Calculated properties

Task: estimate the HSE06 ΔSCF on r²SCAN geometries result for a N-on-B antisite defect in hexagonal BN (at the measured lattice, charge +2, atom: B with 3 N at 1.41 to 1.52 Å, 2.5 Å from the defect) (remark: such values missed their lab check, which had only other elements).
Answer: E_B(B 1s) − E_B(B 1s, perfect crystal) 2.76 eV